DFT results

B2GP-PLYP-D3(BJ)//ωB97X-D3(BJ) predicts that dissociative electron capture by Ni(NH₃) in the gas phase to form Ni⁻ and NH₃ (remark: not checked against measurements; a ground state's spin is unsure) has a thermochemical threshold energy at 0 K of -0.33 eV.
CCSD(T)//ωB97X-D3(BJ) predicts that the gas-phase dissociative ionization e⁻ + BH3(NH3) → BH3⁺ + NH3 + 2 e⁻ (remark: not checked against measurements) has a thermochemical threshold energy at 0 K of 13.11 eV.